Computed values

[PBE+D3] AgCl (silver monochloride), (001)-oriented film, thickness: approx. 11 Å: ionization potential = 5.60 eV
[PBE] La9Pd5Pt (P1) (remark: doubtful: it includes the strain energy of another functional's geometry): mixing energy relative to La₃Pt₂ and La₃Pd₂ in the R-3 structure = -1.257 meV/atom
[LDA] BiYO2Te (I4mm), (100) surface, 7.8 Å film: calculated minimum direct band gap = 1.219 eV
[PBE+D3(BJ)] TiMoSe2Te2 (P-6m2), As substituting for Se, under -0.8% of biaxial strain in the (0001) plane (on the ordered crystal's own axes), 1 in 8: unit cell dimension a = 3.381 Å, lattice parameter c = 13.24 Å, average nearest-neighbor distance at the 3-coordinate dopant site = 2.560 Å, change in average atomic volume = -0.865 %
[r²SCAN] Sn₂Si₃CGe₄ (Imm2), (010) surface, 7.9 Å thick film: E_vac − E_F = 4.85 eV
[MACE-MPA-0 (machine-learned potential)] Ti₃MoAl₈ (Imm2), neutral B interstitial defect, relative to the pure elements, supercell of 24 atoms: energy of formation = 0.16 eV
[PBEsol] NbP (I41md), (110) surface, 8.3 Å film: E_vac − E_F = 4.03 eV
[PBE+D3(BJ)] Pd2Te2SeS (P3m1), N substituting for Se (site 2 of 2), 1 in 6: substitution energy = 3.70 eV
[LDA] Li2TaSbN4 (C2/m), (010) surface, 7.7 Å film: E_vac − E_F = 5.21 eV
[SevenNet-0+D3(BJ) (machine-learned potential)] TiSiO4 (P2/c): mean atomic volume = 10.0 Å³ per atom
[rev-vdW-DF2] α-tin(II) oxide, Sb-on-Sn substitution, 1-in-16 replacement: substitution energy = 1.12 eV
[PBEsol] L12 Pd3Fe (Pm-3m), (111) surface, 4.4 Å film: surface energy = 1.75 J/m2